Calculated properties

Formula	Symmetry	System	Method	Density of states within about 0.2 eV of the Fermi level [states/eV per atom]
tetragonal TaTiN	P4/nmm, tetragonal	(100)-plane biaxial strain: +1%, cell clamped out of plane	GGA-PBE	0.993
orthorhombic IrCu₂NiAl₄	Pmm2, orthorhombic	-	r2SCAN meta-GGA	0.311
orthorhombic Hf₃ZrN₄	Cmmm, orthorhombic	(001)-plane biaxial strain: +1.5%, cell clamped out of plane	GGA-PBE	0.305
monoclinic W₂VGe₂Si₄	C2/m, monoclinic	-	DFT-LDA	0.323